Simulation summary

Calculations on a defect pair of a Si vacancy and a C-on-Si antisite defect in 4H-silicon carbide (P6<sub>3</sub>mc, No. 186) (on the hexagonal site of Si and the quasi-cubic site of Si, net spin 3 μB at charge -1 and 2 μB at charge -2) with HISS (remark: the spin is unsure; such values missed their lab check) yield a spectral width of the emission at T = 0 K (e⁻ capture, initial q = -1) of 0.41 eV and a PL FWHM (0 K, hole capture, initial charge -2) of 0.41 eV. Calculations on Re on Al's site in wurtzite AlN (P63mc) (net spin 1 μB at charge +1 and 0 μB at charge 0) with HISS (remark: such values missed their lab check) yield a spectral width of the emission at T = 0 K (e⁻ capture, initial q = +1) of 0.49 eV. Calculations on N on O's site next to a vacancy of O in monoclinic HfO2 (P21/c) (on the O site with 4 Hf neighbours at a mean 2.20 Å and the O site with 3 Hf neighbours at a mean 2.08 Å, net spin 0 μB at charge +1 and 1 μB at charge 0) with HSE06 (remark: the host also self-traps holes; such values missed their lab check) yield a PL FWHM (0 K, hole capture, initial charge 0) of 0.51 eV. Calculations on a defect pair of an O vacancy and Mg on the Hf site in HZO (Pc, No. 7) (on the O site with 2 Hf + 1 Zr neighbours at a mean 2.11 Å, net spin 1 μB at charge -1 and 0 μB at charge -2, in a metastable form at charge -2) with HSE06 (remark: the host also self-traps holes; such values missed their lab check) yield a PL FWHM (0 K, hole capture, initial charge -2) of 0.50 eV. Calculations on a defect pair of an interstitial H atom and a Si vacancy in alpha-quartz silica (net spin 1 μB at charge 0 and 0 μB at charge -1, in a metastable form at charge 0 and -1) with DD-r2SCAN (remark: such values missed their lab check) yield a spectral width of the emission at T = 0 K (e⁻ capture, initial q = 0) of 0.67 eV and a PL FWHM (0 K, hole capture, initial charge -1) of 0.73 eV. With DD-r2SCAN, we obtain for a native N interstitial in c-boron nitride (net spin 1 μB at charge 0 and 0 μB at charge -1) (remark: such values missed their lab check) a spectral width of the emission at T = 0 K (e⁻ capture, initial q = 0) of 0.71 eV and a PL FWHM (0 K, hole capture, initial charge -1) of 0.56 eV. With HSE06, we obtain for In on Si's site next to interstitial Cr in diamond cubic Si (Fd-3m) (net spin 4 μB at charge +1 and 5 μB at charge 0) (remark: such values missed their lab check) a spectral width of the emission at T = 0 K (e⁻ capture, initial q = +1) of 0.09 eV and a PL FWHM (0 K, hole capture, initial charge 0) of 0.07 eV. With HSE06, we obtain for a S vacancy in zinc-blende ZnS (F-43m, No. 216) (net spin 0 μB at charge +2 and 1 μB at charge +1) (remark: one charge is never the lowest (negative U); such values missed their lab check) a spectral width of the emission at T = 0 K (e⁻ capture, initial q = +2) of 0.24 eV and a PL FWHM (0 K, hole capture, initial charge +1) of 0.31 eV. With DD-r2SCAN, we obtain for an As vacancy in cubic boron arsenide (F-43m, No. 216) (net spin 0 μB at charge +1 and 1 μB at charge 0) (remark: the same atoms are lower as another defect; such values missed their lab check) a spectral width of the emission at T = 0 K (e⁻ capture, initial q = +1) of 0.10 eV and a PL FWHM (0 K, hole capture, initial charge 0) of 0.10 eV. With HISS, we obtain for Ru on the Cd site in zinc-blende cadmium telluride (F-43m, No. 216) (net spin 0 μB at charge +2 and 1 μB at charge +1) (remark: such values missed their lab check) a spectral width of the emission at T = 0 K (e⁻ capture, initial q = +2) of 0.13 eV. Calculations on a defect pair of an O vacancy and Al on the Ga site in monoclinic gallium oxide (on the Ga site with 6 O neighbours at a mean 2.00 Å and the O site with 4 Ga neighbours at a mean 2.01 Å, net spin 0 μB at charge +2 and 1 μB at charge +1, in a metastable form at charge +1) with r2SCAN (remark: one charge is never the lowest (negative U); it has rearranged away from the named sites; the pair isn't bound at some charges; the host also self-traps holes; such values missed their lab check) yield a PL FWHM (0 K, hole capture, initial charge +1) of 0.51 eV. With HSE06, we obtain for N on the O site in monoclinic zirconia (on the O site with 3 Zr neighbours at a mean 2.09 Å, net spin 0 μB at charge +3 and 1 μB at charge +2, in a metastable form at charge +3) (remark: one charge is never the lowest (negative U); a lower electronic state was found; such values missed their lab check) a spectral width of the emission at T = 0 K (e⁻ capture, initial q = +3) of 0.63 eV. Calculations on vanadium on the Al site in corundum (alumina) (net spin 2 μB at charge 0 and 3 μB at charge -1) with HISS (remark: such values missed their lab check) yield a spectral width of the emission at T = 0 K (e⁻ capture, initial q = 0) of 0.79 eV and a PL FWHM (0 K, hole capture, initial charge -1) of 0.79 eV. Calculations on Fe on Ga's site next to interstitial N in wurtzite GaN (P63mc) (net spin 4 μB at charge +2 and 3 μB at charge +1) with HISS (remark: may be a broken-symmetry spin state; such values missed their lab check) yield a spectral width of the emission at T = 0 K (e⁻ capture, initial q = +2) of 0.46 eV. Calculations on a defect pair of a Ge vacancy and P on the Ge site in zinc-blende SiGe (an ordered alloy, net spin 0 μB at charge +1 and 1 μB at charge 0, in a metastable form at charge 0) with HSE06 (remark: the same atoms are lower as another defect; such values missed their lab check) yield a spectral width of the emission at T = 0 K (e⁻ capture, initial q = +1) of 0.10 eV. Calculations on Tc on the Sn site in rutile tin dioxide (net spin 2 μB at charge +1 and 3 μB at charge 0) with DD-r2SCAN (remark: such values missed their lab check) yield a spectral width of the emission at T = 0 K (e⁻ capture, initial q = +1) of 0.58 eV and a PL FWHM (0 K, hole capture, initial charge 0) of 0.52 eV. With HSE06, we obtain for a defect pair of an interstitial H atom and Ti on the Si site in beta-silicon nitride (net spin 1 μB at charge -2 and 0 μB at charge -3, in a metastable form at charge -2) (remark: a lower electronic state was found; the pair isn't bound at some charges; such values missed their lab check) a PL FWHM (0 K, hole capture, initial charge -3) of 0.67 eV. Calculations on F on the O site in cubic yttrium oxide (Ia-3, No. 206) (net spin 1 μB at charge 0 and 0 μB at charge -1, in a metastable form at charge -1) with r2SCAN (remark: a lower electronic state was found; one charge would lose its carrier to a band; the host also self-traps holes; such values missed their lab check) yield a PL FWHM (0 K, hole capture, initial charge -1) of 0.47 eV. With r2SCAN, we obtain for Si on C's site next to a vacancy of C in C (Fd-3m) (net spin 1 μB at charge -1 and 0 μB at charge -2) (remark: such values missed their lab check) a spectral width of the emission at T = 0 K (e⁻ capture, initial q = -1) of 0.18 eV and a PL FWHM (0 K, hole capture, initial charge -2) of 0.12 eV. With HSE06, we obtain for C on O's site in hexagonal La2O3 (P-3m1) (net spin 1 μB at charge +5 and 0 μB at charge +4, in a metastable form at charge +4) (remark: one charge is never the lowest (negative U); an unsure charge correction; the host also self-traps holes; such values missed their lab check) a PL FWHM (0 K, hole capture, initial charge +4) of 0.63 eV. With DD-r2SCAN, we obtain for interstitial W in zinc-blende GaAs (F-43m) (net spin 1 μB at charge +1 and 0 μB at charge 0) (remark: such values missed their lab check) a spectral width of the emission at T = 0 K (e⁻ capture, initial q = +1) of 0.11 eV and a PL FWHM (0 K, hole capture, initial charge 0) of 0.12 eV. With HISS, we obtain for Zn on Hf's site in HfSiO4 (I41/amd) (net spin 1 μB at charge -1 and 0 μB at charge -2) (remark: one charge is never the lowest (negative U); such values missed their lab check) a spectral width of the emission at T = 0 K (e⁻ capture, initial q = -1) of 0.62 eV. Calculations on vanadium on the Zn site in wurtzite zinc oxide (net spin 0 μB at charge +3 and 1 μB at charge +2) with HSE06 (remark: such values missed their lab check) yield a spectral width of the emission at T = 0 K (e⁻ capture, initial q = +3) of 0.55 eV. Calculations on P on the Si site in zircon (ZrSiO<sub>4</sub>) (net spin 1 μB at charge -2 and 0 μB at charge -3, in a metastable form at charge -3) with HISS (remark: one charge is never the lowest (negative U); a lower electronic state was found; such values missed their lab check) yield a PL FWHM (0 K, hole capture, initial charge -3) of 0.58 eV.